We ran HSE06 on the (010) surface of ZnVO3 in Cmcm (5.1 Å film) and found that its mean distance to the nearest neighbour is 1.811 Å, its distance between the film's outermost nuclei is 4.674 Å and its shortest distance between two atoms is 1.570 Å.

We ran MACE-MPA-0 (machine-learned potential) on Sr2ZnGa2 in C2/m (remark: without LO-TO splitting) and found that its highest zone-center phonon is 161 cm-1.

We ran r²SCAN on the (100) surface of Ti5AlPb2 in I4/mcm (10.6 Å film) and found that its density of states within about 0.2 eV of the Fermi level is 1.242 states/eV per atom.

When RuNi2Cu in P4/mmm is calculated with LDA, the bulk modulus is 264 GPa.

When chalcopyrite CdSnP2 is calculated with PBEsol, the calculated widest gap near the Fermi level is 0.357 eV and the calculated gap between filled and empty levels is 0.357 eV. As measured, it has a band gap of 1.17 eV (chalcopyrite, 298 K, direct).

When a P-on-N substitution in AgNCO in R-3 (1 out of 6) is calculated with HISS (remark: doubtful: the cell isn't fully relaxed), the calculated widest gap near the Fermi level is 2.696 eV and the calculated gap between filled and empty levels is 2.696 eV.

When a Mn-on-Co substitution (site 1 of 2) in YCo3O6 in C2/m (1 out of 9) is calculated with HSE06, the calculated gap between filled and empty levels is 2.548 eV, the net spin moment of the cell is 4 μB and the largest spin moment on one atom is 3.731 μB.

When Co2Ni2Cu in P-3m1 is calculated with PET-OMat-S (machine-learned potential), the elastic constant C44 is 71.64 GPa, the Poisson's ratio (Hill average) is 0.287, the longitudinal speed of sound in a polycrystal is 5.640 km/s, the transverse speed of sound in a polycrystal is 3.084 km/s and the elastic Debye temperature is 460.9 K.

When the (1 1 0) surface of Ir4Co in I4/m (8.4 Å thin film) is calculated with HSE12s (remark: doubtful), the work function is 5.1 eV.

When a Ga-on-Si substitution (12-fold site) in Ti10Si7 in P-31m (1 out of 14) is calculated with r²SCAN, the lattice constant a is 7.568 Å, the lattice constant c is 5.226 Å, the mean distance from the doped site to its 12 nearest neighbours is 2.816 Å and the change in volume per atom is 0.581 %.

When the (1 1 0) surface of Ti3WNi2 in P4/mmm (6.6 Å thin film) is calculated with r²SCAN, the density of states within about 0.2 eV of the Fermi level is 1.230 states/eV per atom.

We ran r²SCAN on the (11-20) surface of LaLuO3 in P3m1 (7.5 Å thin film) and found that its mean distance to the nearest neighbour is 2.190 Å, its distance between the film's outermost nuclei is 6.002 Å and its shortest distance between two atoms is 2.117 Å.

When a Cl-on-Br substitution in CsBeBr3 in R3m (1 out of 27) is calculated with HSE06 (remark: doubtful: it relaxed to a cell whose proportions differ from the given one's by over 8%), the substitution energy is -0.5 eV.

We ran PET-OMat-S (machine-learned potential) on the (1 0 0) surface of Si2CSn in Fmm2 (12.8 Å thin film) and found that its surface energy is 0.9 J/m2.

We ran rev-vdW-DF2 on Ta2W4PS9Se2 in P1 (near configuration) (remark: doubtful: it includes the strain energy of another functional's geometry) and found that its interaction energy of the pair (negative for attraction) is -0.526 eV.

We ran rVV10 on Ni2Al2Se5 in P-3m1 (remark: not the ground state; doubtful) and found that its formation energy is -0.5 eV/atom.

We ran WC on TiS in I41md and found that its calculated band gap is 0.0 eV.

We ran PET-MAD-S 1.6 (machine-learned potential) on CsRb2LaF6 in C2/m and found that its bulk modulus is 26 GPa.

We ran r²SCAN on V9W in P21/m and found that its volume is 14 Å³/atom.

We ran LDA on a neutral Ba-on-Na antisite (8-fold site) in Na16Ba6N in Im-3m (supercell size: 46 atoms) and found that its density of states within about 0.4 eV of the Fermi level is 0.788 states/eV per atom.

We ran TM on AuAsS4 in P-1 and found that its calculated widest gap near the Fermi level is 1.155 eV and its calculated gap between filled and empty levels is 1.155 eV.

We ran HSE06 on the (0 1 0) surface of RbK2SnSb3 in Cm (4.3 Å thin film) and found that its electron affinity is 2.7 eV.

When a neutral Pd-on-In antisite in RhPd2In4 in I4/mmm (supercell size: 28 atoms, reference: pure elements) is calculated with PET-OMAD-S (machine-learned potential), the formation energy is 0.1 eV.

When the (11-20) surface of Co3Zn in R-3m (6.3 Å thin film) is calculated with HSE06, the calculated band gap is 0.0 eV.

When a Mo-on-Nb substitution in Ba2LaNbO6 in R-3 (1 out of 4) is calculated with OFR2, the net spin moment of the cell is 1.001 μB and the largest spin moment on one atom is 0.720 μB.

When the (1 0 0) surface of PtAg3 in I4/mmm (8.1 Å thin film) is calculated with LDA (remark: doubtful: it includes the strain energy of another functional's geometry), the surface energy is 1.5 J/m2.

We ran PBEsol on Ga substituting for Zn (site 1 of 2) in MgZn4 in C2/m (1 in 24) and found that its lattice constant a is 8.638 Å, its lattice constant b is 4.051 Å, its lattice constant c is 6.131 Å, its mean distance from the doped site to its 12 nearest neighbours is 2.826 Å and its change in volume per atom is 0.744 %.

When the neutral S vacancy (next to 4 Zn) in MgZn3S2Se2 in R3m (supercell size: 32 atoms) is calculated with r²SCAN, the mean outward shift of the defect site's first shell of neighbours is -0.073 Å and the largest shift of a host atom is 0.676 Å.

When the (1 0 1) surface of AuAgIn4 in P4/mmm (11.3 Å thin film) is calculated with LDA (remark: doubtful: it includes the strain energy of another functional's geometry), the surface energy is 0.8 J/m2.

When Mn substituting for Ru in NaCa3RuO6 in R-3c (1 in 4) is calculated with r²SCAN (remark: not the ground state), the calculated widest gap near the Fermi level is 1.062 eV and the calculated gap between filled and empty levels is 0.000 eV.

We ran PBEsol on a neutral Br vacancy (2-fold site) in CsLaIn2Br6 in R3 (30-atom cell) and found that its largest shift of a host atom is 1.526 Å.

We ran PBEsol on a Pb-on-Al substitution (site 4 of 4) in Al3P2As in P-4m2 (1 out of 24) (remark: doubtful) and found that its net spin moment of the cell is 0.168 μB and its largest spin moment on one atom is 0.020 μB.